Simulation summary

amorphous HfO2 surface bearing 6.7 OH groups per nm², reaction O-H* + HfCpCl3 → O-Hf(C5H5)Cl2* + HCl (HfCpCl3 = trichloro(cyclopentadienyl)hafnium) at a full inhibitor layer of butanethiol (bound by BuSH + OH* → C4H9S* + H2O; 3.3 per nm²), less one molecule per cell,, surface cell area 1.19 nm² | ωB97M-V//r²SCAN+rVV10 (remark: not checked against measurements; one patch of a glass that a learned potential made) | transition-state energy (relative to the separated reactants): -0.62 eV | activation barrier (from the adsorbed state): 1.04 eV | shift of the transition-state energy by the inhibitor (inhibited less uninhibited surface, each at its best site): 0.55 eV | reaction energy (from the separated reactants to the adsorbed products): -0.90 eV | reaction energy (from the separated reactants to the separated products): -0.64 eV
bare (111) face of copper, reaction Ru(EtCp)2 → C14H17Ru* + H* (by C-H scission; Ru(EtCp)2 = bis(ethylcyclopentadienyl)ruthenium) at a full inhibitor layer of octylphosphonic acid (bound by OctPO3H2 → PC8H18O3* + ½ H2; 5.4 per nm²), surface cell area 1.48 nm² | optB88-vdW//r²SCAN+rVV10 (remark: not checked against measurements; a surface atom is drawn up, over an unknown barrier; from a constrained structure, not a true saddle; the inhibitors move aside, over an unknown barrier) | transition-state energy (relative to the separated reactants): 6.01 eV | activation barrier (from the adsorbed state): 6.65 eV | shift of the transition-state energy by the inhibitor (inhibited less uninhibited surface, each at its best site): 5.84 eV
amorphous SiO2 with 4.1 OH per nm², reaction O-H* + Co(iPr-amd)2 → O-Co(iPr-amd)* + HiPr-amd (Co(iPr-amd)2 = bis(N,N'-diisopropylacetamidinato)cobalt) at a full inhibitor layer of (dimethylamino)trimethylsilane (bound by SiMe3(NMe2) + H* → SiC3H9* + C2H7N; 2.8 per nm²), 1.45 nm² cell | rev-vdW-DF2//r²SCAN+rVV10 (remark: not checked against measurements; a higher saddle may lie on the way; from a constrained structure, not a true saddle; one patch of a glass that a learned potential made; the slab has a lower form; the true top may be higher) | transition-state energy (relative to the separated reactants): 2.09 eV | activation barrier (from the adsorbed state): 2.81 eV | shift of the transition-state energy by the inhibitor (inhibited less uninhibited surface, each at its best site): 2.83 eV
bare (110) face of tungsten, reaction AlMe2(OiPr) → AlC4H10O* + CH3* (AlMe2(OiPr) = isopropoxodimethylaluminium) at a full inhibitor layer of aniline (bound by aniline → C6H6N* + ½ H2; 2.7 per nm²), surface cell area 1.48 nm² | r²SCAN+rVV10 (remark: not checked against measurements; an unconfirmed saddle; the inhibitors move aside, over an unknown barrier; the top may be a constrained point on the way into the layer) | transition-state energy (relative to the separated reactants): -0.24 eV | activation barrier (from the adsorbed state): 1.11 eV | shift of the transition-state energy by the inhibitor (inhibited less uninhibited surface, each at its best site): 2.74 eV